First-principles data

According to DD-r2SCANH with spin-orbit coupling, ZrBr4 in P2/c has a DD-r2SCANH minimum direct gap minus fundamental gap of 0.06 eV.

At the DD-r2SCANH with spin-orbit coupling level, Ta2O3F4 in P4/m shows a DD-r2SCANH minimum direct gap minus fundamental gap of 0.43 eV.

According to DD-r2SCANH with spin-orbit coupling, Tl3(OH)2Cl in C2/m has a DD-r2SCANH minimum direct gap minus fundamental gap of 0.34 eV.

According to DD-r2SCANH with spin-orbit coupling, SrAlSiH in P3m1 has a DD-r2SCANH minimum direct gap minus fundamental gap of 0.63 eV.